Computed values

* GeO₆SiTi (P2), (001)-plane biaxial strain: -1%: hybrid DFT (HSE06) theoretical energy gap 6.08 eV
* CN₄Nb₃Ti₂ (Immm), (010)-plane biaxial strain: +1.2%: DFT-PBEsol mean atomic volume 10.3 A^3/atom
* Co₃GeSi₂Ti₃ (P-62m): MACE-MPA-0 (machine-learned potential) mean atomic volume 13.3 A^3/atom
* GaN₃Sc₂ (P-3m1): DFT-PBE εs 51.6
* ordered LuSc₀.₅In₀.₅N₂ (I-4m2), (110)-plane biaxial strain: -0.75%: DFT-PBEsol strain energy per atom 2.049 meV per atom, mean in-plane stress (negative in compression) -3.157 GPa
* B₆CrMg₂ (P6/mmm): WC (remark: doubtful) N(E) within ~0.2 eV of EF 0.388 states/eV per atom
* CdMgSSe (P3m1), -0.75% biaxial strain in the (0001) plane: DFT-PBE mean atomic volume 26.2 A^3/atom
* AlScO3 (Pm-3m): DFT-PBE bulk modulus B 203 GPa; vs observed: AlScO3 (orthorhombic perovskite, Pnma): bulk modulus = 218 GPa (298 K)
* AlAuF₆Rb₂ (Fm-3m): TPSS theoretical energy gap 1.49 eV
* SrCaAl4Si4 (P2/m), -2% biaxial strain in the (001) plane: MACE-MPA-0 (machine-learned potential) mean atomic volume 21.3 A^3/atom
* CdI2-type Se₂Sn: r2SCAN+rVV10 G_Hill 19.78 GPa, VRH Young's modulus 49.33 GPa, C11 112.3 GPa, C12 30.68 GPa, C13 12.66 GPa
* ordered WS₁.₇₅Se₀.₂₅ (P3m1): PET-OMat-S+D3(BJ) (machine-learned potential) mean atomic volume 17.9 A^3/atom